DFT results

At the optB88-vdW//r²SCAN+rVV10 level, the reaction O-[C3H9Si]* + MoO2Cl2 → O-MoO2Cl* + [C3H9Si]Cl at a full inhibitor layer of (diethylamino)trimethylsilane (bound by SiMe3(NEt2) + H* → SiC3H9* + C4H11N; 2.8 per nm²), less one molecule per cell, on a-SiO2 with an OH site density of 4.1 sites/nm² (1.45 nm² surface unit cell) (remark: not checked against measurements; one patch of a glass that a learned potential made; the slab has a lower form) shows a ΔETS (vs. separated reactants) of 0.89 eV, an activation energy from the adsorbed state of 1.51 eV, an adsorbed-product state energy with respect to the isolated reactants of -0.43 eV and a reaction energy from the separated reactants to the separated products of 0.43 eV. According to rev-vdW-DF2//r²SCAN+rVV10, the ligand transfer Cl* + H(Me2amd) → Me2amd* + HCl (Me2amd = N,N'-dimethylacetamidinate), which hands Me2amd to a top Mg atom (originally bonded to 5 Cl) on MgCl2 (10-14) surface (surface unit cell of 1.56 nm²) (remark: not checked against measurements) has an E_ads before reaction (negative = bound) of -1.35 eV, a final-state energy before desorption, relative to the separated reactants of 0.44 eV and a reaction energy from the separated reactants to the separated products, in the surface's lowest form found of 0.37 eV.